Calculated properties

## SrZrSe₃ (Pnma)
HSE06 with independent particles results
electronic permittivity by independent particles on HSE06's bands: 7.85
absorption coefficient at 248 nm on HSE06's bands: 61.41 per μm

## BaNd2MnSeS4 (C2/m)
HSE06 with independent particles results
electronic permittivity by independent particles on HSE06's bands: 6.25
absorption coefficient at 193 nm on HSE06's bands: 121.07 per μm

## GeSi₅ (I-4m2), wavelength: 800
HSE06 with independent particles results
electronic permittivity by independent particles on HSE06's bands: 10.59